MACE-MPA-0 (machine-learned potential) run on Ni₂FeMn₂ (C2/m) finished: alloy formation enthalpy from the R3̄m parent compounds Mn₂Fe₃ and Mn₂Ni₃ = 13.90 meV per atom
HSE06 hybrid DFT run on SnInI₃ (C2/m), (110) surface, 8.6 Å film finished: ionisation energy = 6.0 eV
r2SCAN meta-GGA run on Ru₃Nb₂Ta₁₀ (Cm) finished: average distance d_avg from Nb to the 8 nearest atoms = 2.788 angstrom, average distance d_avg from Ta to the 8 nearest atoms = 2.814 angstrom
EV93 run on DyTaO4 (P2/c) (remark: not the ground state) finished: magnetic moment per atom = 0.8 μB per atom